{"formula": "MnTaB₄", "sg": "Pmmm", "xc": "DFT-PBEsol", "net moment [μB per atom]": 0.00}
{"formula": "TaMo3", "sg": "I4/mmm", "xc": "DFT-PBE", "density of states within about 0.4 eV of the Fermi level [states/eV per atom]": 0.505}
{"formula": "Ti₇ZrN₄", "sg": "Cm", "case": "+1% biaxial strain in the (001) plane", "xc": "DFT-PBEsol", "volume [Å³ per atom]": 12.7}
{"formula": "TiMoS2Te2", "sg": "P-6m2", "xc": "PBE+D3(BJ)", "net moment [μB per atom]": 0.04}